{"formula": "MgZrNi2", "sg": "Fm-3m", "case": "+1.5% shear strain between [001] and [110]", "xc": "r²SCAN+rVV10", "density of states within about 0.2 eV of the Fermi level [states/eV per atom]": 0.684, "mean Fermi velocity [10⁵ m/s]": 4.833, "energy relative to the unstrained cell [meV/atom]": 0.744, "shear stress [GPa]": 1.038}